Simulation summary

Crystal; System; Method; Remark; Initial-state contribution to the O 1s binding energy shift from the average over O atoms in the defect-free film [eV]; O 1s binding energy shift in the initial-state approximation, relative to the same atom without the defect [eV]
amorphous InGaZnO4; "O atom (bonded to 2 In and 1 Ga; 3.92 Å from the defect) at an O vacancy holding two H (charge +2; as one H on metal and a hydroxyl; the missing O was bonded to 2 In, 1 Ga and 1 Zn; nearest metals Ga at 2.0 Å, In at 2.2 Å, Zn at 2.5 Å, In at 2.5 Å and Zn at 3.2 Å)"; r2SCAN; "not checked against measurements; a learned potential made the glass; without the cell's charged background, about 0.2 eV higher per unit of positive charge; with the core hole its sign may differ"; -0.26; 0.13